Calculated properties

Task: estimate the r²SCAN result for a (10-1)-oriented Ga2AlAsSe3 surface (space group #8).
Answer: surface energy 0.52 J/m^2

Task: estimate the r²SCAN result for a (10-11)-oriented TaCo3 surface (space group #166).
Answer: surface energy 2.71 J/m^2